{"compound": "Ir_Mo in free-standing monolayer 2H-MoS2", "method": "r2SCAN+rVV10", "remark": "not checked against measurements", "energy to form the neutral defect, taking Ir(fcc) and Mo(bcc) as reference states [eV]": 4.37}